Simulation summary

Q: What does optB88-vdW//rev-vdW-DF2 give for the reaction IrH(CO)4(g) + 9/4 O2(g) → Ir(s) + 4 CO2(g) + 1/2 H2O(g) (remark: this method missed its lab check, putting depositions too far uphill)?
A: The electronic reaction energy ΔE_r is -11.28 eV, the reaction Gibbs energy at 200 °C with all gaseous species at partial pressures of 1 bar is -11.48 eV, the reaction Gibbs energy at 300 °C with all gaseous species at partial pressures of 1 bar is -11.55 eV and the reaction Gibbs energy at 400 °C with all gaseous species at partial pressures of 1 bar is -11.63 eV.

Task: estimate the RPBE//rev-vdW-DF2 result for the reaction 3 Rh(acac)3(g) + 4 SiH4(g) → Rh3Si4(s) + 9 CH3CCH(g) + 63/8 CH2CO(g) + 9/4 CO2(g) + 8 H2(g) + 45/8 H2O(g) (acac: acetylacetonate) (remark: this method missed its lab check, putting depositions too far uphill).
Answer: electronic reaction energy ΔE_r 16.58 eV, reaction Gibbs energy at 200 °C with all gaseous species at partial pressures of 1 bar -5.34 eV, reaction Gibbs energy at 300 °C with all gaseous species at partial pressures of 1 bar -9.42 eV and reaction Gibbs energy at 400 °C with all gaseous species at partial pressures of 1 bar -13.48 eV

Task: estimate the RPBE//rev-vdW-DF2 result for the reaction Ti(CH3CH(CH3)O)4(g) + 2 SiH2I2(g) → TiSi2(s) + 4 CH3C(CH3)O(g) + 2 H2(g) + 4 HI(g) (remark: this method missed its lab check, putting depositions too far uphill).
Answer: electronic reaction energy ΔE_r 6.84 eV, reaction Gibbs energy at 200 °C with all gaseous species at partial pressures of 1 bar 1.16 eV, reaction Gibbs energy at 300 °C with all gaseous species at partial pressures of 1 bar 0.15 eV and reaction Gibbs energy at 400 °C with all gaseous species at partial pressures of 1 bar -0.85 eV

Q: What does optB88-vdW//rev-vdW-DF2 give for the reaction Ru(acac)3(g) + 3/2 BH3(g) → Ru(s) + 3/2 BH2OC(CH3)(CHC(CH3)(O))(g) + 3/2 Hacac(g) (Hacac: acetylacetone (enol), acac: acetylacetonate) (remark: this method missed its lab check, putting depositions too far uphill)?
A: The electronic reaction energy ΔE_r is -3.37 eV, the reaction Gibbs energy at 200 °C with all gaseous species at partial pressures of 1 bar is -3.74 eV, the reaction Gibbs energy at 300 °C with all gaseous species at partial pressures of 1 bar is -3.84 eV and the reaction Gibbs energy at 400 °C with all gaseous species at partial pressures of 1 bar is -3.93 eV.

Task: estimate the r²SCAN+rVV10//rev-vdW-DF2 result for the reaction Cu(hfac)(vtms)(g) + 3/2 [Al(N(CH3)2)3]2(g) + 7/2 H2(g) → CuAl2(s) + Al(N(CH3)2)2(hfac)(g) + vtms(g) + 7 HN(CH3)2(g) (hfac: hexafluoroacetylacetonate, vtms: vinyltrimethylsilane, SiC5H12) (remark: this method missed its lab check, putting depositions too far uphill).
Answer: electronic reaction energy ΔE_r 2.19 eV, reaction Gibbs energy at 200 °C with all gaseous species at partial pressures of 1 bar -0.56 eV, reaction Gibbs energy at 300 °C with all gaseous species at partial pressures of 1 bar -1.23 eV and reaction Gibbs energy at 400 °C with all gaseous species at partial pressures of 1 bar -1.87 eV

Task: estimate the optB88-vdW//rev-vdW-DF2 result for the reaction 40/13 Al3Ta(s) + TaCp(CO)4(g) → 4/3 Al2O3(s) + 1.641 Al4C3(s) + 53/13 TaC(s) + 5/2 H2(g) (remark: this method missed its lab check, putting depositions too far uphill).
Answer: electronic reaction energy ΔE_r -20.74 eV, reaction Gibbs energy at 200 °C with all gaseous species at partial pressures of 1 bar -21.12 eV, reaction Gibbs energy at 300 °C with all gaseous species at partial pressures of 1 bar -21.04 eV and reaction Gibbs energy at 400 °C with all gaseous species at partial pressures of 1 bar -20.98 eV

Task: estimate the RPBE//rev-vdW-DF2 result for the reaction MoO2(acac)2(g) + 1/3 HCOOH(g) → Mo(s) + 11/3 CH3CHO(g) + 3 CO(g) (acac: acetylacetonate) (remark: this method missed its lab check, putting depositions too far uphill).
Answer: electronic reaction energy ΔE_r 5.10 eV, reaction Gibbs energy at 200 °C with all gaseous species at partial pressures of 1 bar 0.36 eV, reaction Gibbs energy at 300 °C with all gaseous species at partial pressures of 1 bar -0.52 eV and reaction Gibbs energy at 400 °C with all gaseous species at partial pressures of 1 bar -1.40 eV

Q: What does RPBE//rev-vdW-DF2 give for the reaction Rh(acac)3(g) + Al(CH3)3(g) → RhAl(s) + 6 C2H4(g) + 6 CO(g) + 3 H2(g) (acac: acetylacetonate) (remark: this method missed its lab check, putting depositions too far uphill)?
A: The electronic reaction energy ΔE_r is 6.98 eV, the reaction Gibbs energy at 200 °C with all gaseous species at partial pressures of 1 bar is -3.52 eV, the reaction Gibbs energy at 300 °C with all gaseous species at partial pressures of 1 bar is -5.42 eV and the reaction Gibbs energy at 400 °C with all gaseous species at partial pressures of 1 bar is -7.31 eV.

Q: What does optB88-vdW//rev-vdW-DF2 give for the reaction Ta(N(CH3)2)5(g) + Si2Cl6(g) + 1/2 H2(g) → TaSi2(s) + 5 HCN(g) + 5 CH4(g) + 6 HCl(g) (remark: this method missed its lab check, putting depositions too far uphill)?
A: The electronic reaction energy ΔE_r is 10.98 eV, the reaction Gibbs energy at 200 °C with all gaseous species at partial pressures of 1 bar is 0.18 eV, the reaction Gibbs energy at 300 °C with all gaseous species at partial pressures of 1 bar is -1.79 eV and the reaction Gibbs energy at 400 °C with all gaseous species at partial pressures of 1 bar is -3.75 eV.

Task: estimate the r²SCAN+rVV10//rev-vdW-DF2 result for the reaction Rh(Me-amd)(CO)2(g) → Rh(s) + CH3NC(CH3)NCH2(g) + 2 CO(g) + 1/2 H2(g) (Me-amd: N,N'-dimethylacetamidinate) (remark: this method missed its lab check, putting depositions too far uphill).
Answer: electronic reaction energy ΔE_r 2.68 eV, reaction Gibbs energy at 200 °C with all gaseous species at partial pressures of 1 bar 0.76 eV, reaction Gibbs energy at 300 °C with all gaseous species at partial pressures of 1 bar 0.41 eV and reaction Gibbs energy at 400 °C with all gaseous species at partial pressures of 1 bar 0.07 eV

Q: What does rev-vdW-DF2 give for the reaction Ni(PF3)4(g) + 2 SiH3Cl(g) → NiSi2(s) + 4 PF3(g) + 2 H2(g) + 2 HCl(g) (remark: this method missed its lab check, putting depositions too far uphill)?
A: The electronic reaction energy ΔE_r is 1.98 eV, the reaction Gibbs energy at 200 °C with all gaseous species at partial pressures of 1 bar is -1.58 eV, the reaction Gibbs energy at 300 °C with all gaseous species at partial pressures of 1 bar is -2.25 eV and the reaction Gibbs energy at 400 °C with all gaseous species at partial pressures of 1 bar is -2.92 eV.

Q: What does rev-vdW-DF2 give for the reaction Al(CH3CH(CH2)CH3)3(g) + Co(acac)2(g) → CoAl(s) + 3 CH3C(CH2)CH3(g) + 2 CH3CCH(g) + 4 CO(g) + 9/2 H2(g) (acac: acetylacetonate) (remark: this method missed its lab check, putting depositions too far uphill)?
A: The electronic reaction energy ΔE_r is 10.16 eV, the reaction Gibbs energy at 200 °C with all gaseous species at partial pressures of 1 bar is 0.45 eV, the reaction Gibbs energy at 300 °C with all gaseous species at partial pressures of 1 bar is -1.26 eV and the reaction Gibbs energy at 400 °C with all gaseous species at partial pressures of 1 bar is -2.97 eV.

Task: estimate the r²SCAN+rVV10//rev-vdW-DF2 result for the reaction CoCp(CO)2(g) + 2 SiH2I2(g) → CoSi2(s) + 5/2 C2H2(g) + 2 CO(g) + 4 HI(g) (remark: this method missed its lab check, putting depositions too far uphill).
Answer: electronic reaction energy ΔE_r 8.38 eV, reaction Gibbs energy at 200 °C with all gaseous species at partial pressures of 1 bar 4.19 eV, reaction Gibbs energy at 300 °C with all gaseous species at partial pressures of 1 bar 3.42 eV and reaction Gibbs energy at 400 °C with all gaseous species at partial pressures of 1 bar 2.65 eV

Q: What does r²SCAN+rVV10//rev-vdW-DF2 give for the reaction NiCl2(g) + H2(g) → Ni(s) + 2 HCl(g) (remark: this method missed its lab check, putting depositions too far uphill)?
A: The electronic reaction energy ΔE_r is -1.07 eV, the reaction Gibbs energy at 200 °C with all gaseous species at partial pressures of 1 bar is -0.93 eV, the reaction Gibbs energy at 300 °C with all gaseous species at partial pressures of 1 bar is -0.91 eV and the reaction Gibbs energy at 400 °C with all gaseous species at partial pressures of 1 bar is -0.89 eV.

Task: estimate the RPBE//rev-vdW-DF2 result for the reaction TiCl4(g) + 9/2 SiH3Cl(g) → TiSi(s) + 3/2 SiHCl3(g) + 2 SiCl2(g) + 6 H2(g) (remark: this method missed its lab check, putting depositions too far uphill).
Answer: electronic reaction energy ΔE_r 2.87 eV, reaction Gibbs energy at 200 °C with all gaseous species at partial pressures of 1 bar 0.50 eV, reaction Gibbs energy at 300 °C with all gaseous species at partial pressures of 1 bar 0.06 eV and reaction Gibbs energy at 400 °C with all gaseous species at partial pressures of 1 bar -0.38 eV

Q: What does RPBE//rev-vdW-DF2 give for the reaction 13/15 Al3Ta(s) + TaCl5(g) → 5/3 AlCl3(s) + 14/15 Ta2Al(s) (remark: this method missed its lab check, putting depositions too far uphill)?
A: The electronic reaction energy ΔE_r is -0.86 eV, the reaction Gibbs energy at 200 °C with all gaseous species at partial pressures of 1 bar is 0.26 eV, the reaction Gibbs energy at 300 °C with all gaseous species at partial pressures of 1 bar is 0.47 eV and the reaction Gibbs energy at 400 °C with all gaseous species at partial pressures of 1 bar is 0.69 eV.

Task: estimate the RPBE//rev-vdW-DF2 result for the reaction Pt(PF3)4(g) → Pt(s) + 4 PF3(g) (remark: this method missed its lab check, putting depositions too far uphill).
Answer: electronic reaction energy ΔE_r 1.50 eV, reaction Gibbs energy at 200 °C with all gaseous species at partial pressures of 1 bar -1.04 eV, reaction Gibbs energy at 300 °C with all gaseous species at partial pressures of 1 bar -1.52 eV and reaction Gibbs energy at 400 °C with all gaseous species at partial pressures of 1 bar -1.98 eV

Q: What does optB88-vdW//rev-vdW-DF2 give for the reaction TiCpCl3(g) + 3/2 [AlCl3]2(g) + 9/2 H2(g) → TiAl(s) + AlCp(g) + AlCl3(g) + 9 HCl(g) (remark: this method missed its lab check, putting depositions too far uphill)?
A: The electronic reaction energy ΔE_r is 13.37 eV, the reaction Gibbs energy at 200 °C with all gaseous species at partial pressures of 1 bar is 10.35 eV, the reaction Gibbs energy at 300 °C with all gaseous species at partial pressures of 1 bar is 9.75 eV and the reaction Gibbs energy at 400 °C with all gaseous species at partial pressures of 1 bar is 9.16 eV.

Task: estimate the optB88-vdW//rev-vdW-DF2 result for the reaction 3 Ir(acac)(CO)2(g) + 10 SiH3Cl(g) → Ir3Si5(s) + 3 CH3C(O)CHCCH2(g) + 5 SiCl2(g) + 3/2 CO2(g) + 9/2 CO(g) + 15 H2(g) + 3/2 H2O(g) (acac: acetylacetonate) (remark: this method missed its lab check, putting depositions too far uphill).
Answer: electronic reaction energy ΔE_r 9.59 eV, reaction Gibbs energy at 200 °C with all gaseous species at partial pressures of 1 bar -2.74 eV, reaction Gibbs energy at 300 °C with all gaseous species at partial pressures of 1 bar -5.02 eV and reaction Gibbs energy at 400 °C with all gaseous species at partial pressures of 1 bar -7.31 eV

Task: estimate the optB88-vdW//rev-vdW-DF2 result for the reaction IrH(PF3)4(g) + SiH3N(CH3)2(g) → IrSi(s) + HN(CH3)2(g) + 4 PF3(g) + 3/2 H2(g) (remark: this method missed its lab check, putting depositions too far uphill).
Answer: electronic reaction energy ΔE_r 0.89 eV, reaction Gibbs energy at 200 °C with all gaseous species at partial pressures of 1 bar -2.49 eV, reaction Gibbs energy at 300 °C with all gaseous species at partial pressures of 1 bar -3.13 eV and reaction Gibbs energy at 400 °C with all gaseous species at partial pressures of 1 bar -3.77 eV

Q: What does RPBE//rev-vdW-DF2 give for MoF5(g) + 13/2 SiHCl3(g) → MoSi2(s) + 13/4 SiCl4(g) + 5/4 SiF4(g) + 13/2 HCl(g) (remark: this method missed its lab check, putting depositions too far uphill)?
A: The electronic reaction energy ΔE_r is -1.54 eV, the reaction Gibbs energy at 200 °C with all gaseous species at partial pressures of 1 bar is -3.11 eV, the reaction Gibbs energy at 300 °C with all gaseous species at partial pressures of 1 bar is -3.42 eV and the reaction Gibbs energy at 400 °C with all gaseous species at partial pressures of 1 bar is -3.73 eV.

Task: estimate the RPBE//rev-vdW-DF2 result for the reaction 2 IrSi(s) + SiH2Cl2(g) → 1/2 Ir4Si5(s) + 1/2 SiCl4(g) + H2(g) (remark: not checked against measurements).
Answer: electronic reaction energy ΔE_r -0.22 eV, reaction Gibbs energy at 200 °C with all gaseous species at partial pressures of 1 bar -0.35 eV, reaction Gibbs energy at 300 °C with all gaseous species at partial pressures of 1 bar -0.37 eV and reaction Gibbs energy at 400 °C with all gaseous species at partial pressures of 1 bar -0.39 eV

Task: estimate the RPBE//rev-vdW-DF2 result for the reaction Pt(CH3)2(CO)2(g) + SiH3N(CH3)2(g) → PtSi(s) + CH3NCH2(g) + 2 CO(g) + 2 H2(g) + 2 CH3(g) (remark: this method missed its lab check, putting depositions too far uphill).
Answer: electronic reaction energy ΔE_r 3.94 eV, reaction Gibbs energy at 200 °C with all gaseous species at partial pressures of 1 bar 0.26 eV, reaction Gibbs energy at 300 °C with all gaseous species at partial pressures of 1 bar -0.39 eV and reaction Gibbs energy at 400 °C with all gaseous species at partial pressures of 1 bar -1.04 eV

Q: What does RPBE//rev-vdW-DF2 give for the reaction Ni(iPr-dad)2(g) + SiCl4(g) + 2 H2(g) → NiSi(s) + 2 CH3C(CH2)NH2(g) + 2 CH2CNH(g) + 3 C2H4(g) + 4 HCl(g) (iPr-dad: 1,4-diisopropyl-1,4-diazabutadiene) (remark: this method missed its lab check, putting depositions too far uphill)?
A: The electronic reaction energy ΔE_r is 5.74 eV, the reaction Gibbs energy at 200 °C with all gaseous species at partial pressures of 1 bar is -0.81 eV, the reaction Gibbs energy at 300 °C with all gaseous species at partial pressures of 1 bar is -2.06 eV and the reaction Gibbs energy at 400 °C with all gaseous species at partial pressures of 1 bar is -3.29 eV.